First-principles data

We ran DFT (PBEsol) on cubic ZrSrO3 (space group Pm-3m) (remark: without LO-TO splitting) and found that its highest zone-center phonon is 570 cm⁻¹.